First-principles data

- methylated amorphous SiO<sub>2</sub> with 2.8 × 10¹⁴ Si-CH<sub>3</sub>/cm² and 1.4 × 10¹⁴ OH/cm² (SiOCH model), reaction O-H* + SiH4 → O-SiH3* + H2, 1.45 nm² of surface per supercell: r2SCAN+rVV10 (remark: this method missed its lab check on barriers; one patch of a glass that a learned potential made; the slab may have a lower form) activation barrier from the adsorbed state 1.61 eV, energy of the transition state with respect to the separated reactants 1.33 eV
- bare ruthenium(0001), reaction BuSH → SBu* + H* (by S-H scission; BuSH = butanethiol), 1.01 nm² of surface per supercell: optB88-vdW//r2SCAN+rVV10 (remark: r2SCAN+rVV10 missed its lab check on barriers) activation barrier from the adsorbed state 0.14 eV, energy of the transition state with respect to the separated reactants -1.57 eV